Crystal	Space group	Case	Functional	Remark	Activation energy for diffusion along b (formation + migration), stoichiometric crystal at 300 °C [eV]
IrSi	Pnma	iridium self-interstitial	r2SCAN	this method missed its lab check on diffusion in compounds; the perfect crystal would probably distort at 0 K; the crystal distorts easily, so it may depend on the cell; may not be converged with the cell's size	3.78